Computed values

orthorhombic Fe$_6$GaTi [Cmmm, orthorhombic] by r2SCAN => Ga 4p electron count per atom (filled states) 2.9, normalized first moment of the occupied Ga 4p projected density of states about E$_F$ -3.75 eV